First-principles data

AuBr3 (P-1), at 3 GPa by rVV10 => frequency of the lowest Γ-point optical mode (negative values denote imaginary frequencies) 51.28 1/cm
Ag₂ZnGeS₄ (Pc), lattice fixed to that of Ag₂ZnSiS₄ by DFT-PBEsol => frequency of the lowest Γ-point optical mode (negative values denote imaginary frequencies) 31.85 1/cm
CuAl2-type Ta₂Ni, biaxially strained by -3% in the (001) plane by EAM (force field) => frequency of the lowest Γ-point optical mode (negative values denote imaginary frequencies) 61.81 1/cm
Tl3Ga3S3Te2Se (P31m) by rVV10 => frequency of the lowest Γ-point optical mode (negative values denote imaginary frequencies) 35.46 1/cm
Ba₂Sn₃O₈ (C2/m), +1.5% biaxial (001) strain at constant perpendicular cell length by HISS => frequency of the lowest Γ-point optical mode (negative values denote imaginary frequencies) 100.4 1/cm
LiInTe₂ (P3̄m1), +0.75% uniaxial deformation along [112̄0] by DFT (LDA) => frequency of the lowest Γ-point optical mode (negative values denote imaginary frequencies) 89.46 1/cm
Na2MgSiSe4 (I-42m) by MACE-MPA-0 (machine-learned potential) => frequency of the lowest Γ-point optical mode (negative values denote imaginary frequencies) 29.52 1/cm
ordered Ga₀.₄Al₀.₆P (R3m), under 4 GPa pressure by DFT-PBEsol => frequency of the lowest Γ-point optical mode (negative values denote imaginary frequencies) 61.79 1/cm, average high-frequency dielectric constant 9.061, directionally averaged long-wavelength refractive index 3.010, double refraction (n_e − n_o) -0.017